According to GGA-PBEsol, η-Sn$_4$Au (Ccce) (under +4.5% shear between [010] and [001]) has a calculated E$_g$ of 0.0 eV.
At the HSE level, AuBaF$_5$ (P$\bar{1}$) shows a calculated E$_g$ of 3.5 eV.
According to HSE, SrMoO3 (Imma) (+1.6% biaxial strain in the (001) plane) has a calculated E$_g$ of 0.0 eV.
At the HSE level, FeNi5As (P4/mmm) (at 7.5 GPa) shows a calculated E$_g$ of 0.0 eV.